Calculations on tetragonal CdSb2 (No. 98) with r2SCAN+rVV10 yield a formation energy of -0.04 eV per atom.
With r2SCAN+rVV10, we obtain for monoclinic Ba2Ge2BN (No. 11) a formation energy of -0.95 eV per atom.
With DFT-r2SCAN, we obtain for Ba3Sc2O6 (R-3c) a formation energy of -3.31 eV per atom.
With r2SCAN+U, we obtain for cubic VCa3O4 (No. 221) a formation energy of -2.94 eV per atom.
With DFT-r2SCAN, we obtain for monoclinic TaRbTeO6 (No. 13) a formation energy of -2.15 eV per atom.
Calculations on rhombohedral W3Dy2O12 (No. 167) with DFT-r2SCAN yield a formation energy of -2.86 eV per atom. Experimentally, W3Dy2O12 (C2/c) has a formation enthalpy of -4636 kJ/mol, or -2.826 eV/atom (298 K).
Calculations on tetragonal Ni2Ca3Ge2Se3 (No. 139) with r2SCAN+rVV10 yield a formation energy of -1.24 eV per atom.
With r2SCAN+rVV10, we obtain for orthorhombic BiSnRh4 (No. 31) a formation energy of -0.19 eV per atom.
With DFT-HSE06, we obtain for Rb2Cu2ThS4 (C2/m) a formation energy of -1.39 eV per atom.
Calculations on tetragonal Bi2Ba3O6 (No. 139) with DFT-r2SCAN yield a formation energy of -2.18 eV per atom.
With r2SCAN+rVV10, we obtain for orthorhombic Be2ZnO3 (No. 36) a formation energy of -2.55 eV per atom.
With DFT-r2SCAN, we obtain for monoclinic Nd8O9Se3 (No. 12) a formation energy of -3.35 eV per atom.
Calculations on MgNbO3 (P-1) with r2SCANh yield a formation energy of -2.88 eV per atom.
Calculations on orthorhombic Ti2CaO4 (No. 63) with DFT-r2SCAN yield a formation energy of -3.23 eV per atom.
With r2SCAN+rVV10, we obtain for rhombohedral Al6TlZr6C9Sb2 (No. 166) (ISPIN = 1) a formation energy of -0.62 eV per atom.
With DFT-r2SCAN, we obtain for rhombohedral Sc2C (No. 166) a formation energy of -0.58 eV per atom.
Calculations on orthorhombic SnMnO4 (No. 65) with DFT-HSE06 yield a formation energy of -1.60 eV per atom.
With DFT-r2SCAN, we obtain for tetragonal SnRh6U (No. 123) a formation energy of -0.51 eV per atom.
With r2SCAN+rVV10, we obtain for orthorhombic In2BiS4 (No. 74) a formation energy of -0.55 eV per atom.
Calculations on triclinic SnGa7Cu16B8PS31 (No. 1) with r2SCANh yield a formation energy of -0.56 eV per atom.
With DFT-r2SCAN, we obtain for monoclinic Al40BiN39 (No. 8) a formation energy of -1.50 eV per atom.
Calculations on tetragonal Ba3SiO5 (No. 140) with r2SCAN+rVV10 yield a formation energy of -3.23 eV per atom.
Calculations on tetragonal Ti5La4Pb4Tl2O21 (No. 83) with DFT-r2SCAN yield a formation energy of -2.69 eV per atom.
Calculations on cubic Li6OTe2 (No. 225) with DFT-r2SCAN yield a formation energy of -1.38 eV per atom.
With r2SCAN+rVV10, we obtain for HgCd3Te4 (I-42m) a formation energy of -0.43 eV per atom.
Calculations on chrysoberyl-type Cr2BeO4 with DFT-HSE06 yield a formation energy of -2.52 eV per atom.
Calculations on cubic ReAgO3 (No. 201) with DFT-r2SCAN yield a formation energy of -1.19 eV per atom.
Calculations on tetragonal AlBeZnCuTe4 (No. 82) with DFT-r2SCAN yield a formation energy of -0.46 eV per atom.
Calculations on trigonal Ti2CSb2 (No. 164) with DFT-r2SCAN yield a formation energy of -0.62 eV per atom.
With HSE06+D3, we obtain for tetragonal CuAgSrGeS4 (No. 82) a formation energy of -0.92 eV per atom.
Calculations on monoclinic InAu3O6 (No. 12) with DFT-r2SCAN yield a formation energy of -0.38 eV per atom.
With DFT-r2SCAN, we obtain for orthorhombic BaGeO3 (No. 62) a formation energy of -2.44 eV per atom.